Calculations on B-doped InP (F-43m, 6.1×10²⁰ cm⁻³, 3.12% of In sites substituted) (ordered neutral dopants, r2SCAN+rVV10 lattice parameters of the pristine host, spin-orbit coupling neglected) with r2SCAN (remark: not checked against measurements) yield a ratio of doped to pristine conduction band velocity where E_F would lie with one electron per dopant, corrected for the array's zone folding of 0.88, a spectral weight retained by the unfolded CB at the energy that one electron per dopant would fill it to of 88 %, a fraction of conduction-band weight on boron at the level one electron per dopant would fill to of 2.3 % and a projection of the pristine host conduction band onto the atom the dopant replaces, at the Fermi energy assuming one electron per dopant of 1.9 %.
With r2SCAN+rVV10, we obtain for the band of the O-H stretch of hydrogen-bonded OH bonded to two Zr (3 modes per cell) at the reacting site before the step O-H* + SiMe3(NMe2) → O-SiMe3* + HNMe2 on hydroxylated monoclinic ZrO2(001), with 7.5 bridging OH per nm² (1.1 nm² cell) an average bond length for the stretching mode of 0.976 Å, a longitudinal Cartesian force constant between the bonded atoms of 42.8 eV/Å² and a H···O H-bond distance of 2.06 Å.
Calculations on an isolated Mg adatom at a close-packed step edge of W(110) with transition-state theory on PBEsol with r2SCAN+rVV10's prefactor (remark: the same calculation in r2SCAN+rVV10 missed its lab check on barriers) yield an adatom jump rate per path on the terrace at 25 °C of 2.5e+08 s⁻¹, an adatom jump rate per path on the terrace at 100 °C of 1.7e+09 s⁻¹, an adatom jump rate per path on the terrace at 250 °C of 1.4e+10 s⁻¹ and an adatom jump rate per path on the terrace at 400 °C of 4.8e+10 s⁻¹.
Calculations on the decomposition of surface-bound MoO₂F₂ to surface-bound MoO₂F and F on Mo(110) with 10.7 coadsorbed NH per nm² (1.12 nm² surface supercell) with rev-vdW-DF2 (remark: the barrier may be too high, as the path starts above the reactants' lowest state; the layer rearranges into a higher form than its reference, and a lower one may exist) yield a molybdenum-fluorine distance in the activated complex (bond being broken) of 2.44 Å, a ν_imag of the transition state (magnitude, slab frozen) of 106 cm-1, a net atomic Bader charges summed over the adsorbate in the transition state of -1.71 e and a ZPE correction to E_a,fwd of -0.01 eV.